crystal	case	functional	remark	¹⁷O quadrupole coupling C_Q (eQV_zz/h) [MHz]	asymmetry parameter η of the electric field gradient tensor
a-InGaZnO₄ (cooling rate 3 K/ps)	O atom (bonded to 2 In and 1 Ga; 3.52 Å from the defect) at interstitial H (charge +1; as a hydroxyl; nearest metals Zn at 2.6 Å, Ga at 2.6 Å, Zn at 2.7 Å, In at 2.8 Å and In at 3.2 Å)	DFT (r2SCAN)	such values missed their lab check; a learned potential made the glass; includes a lasting rearrangement of the glass	4.58	0.60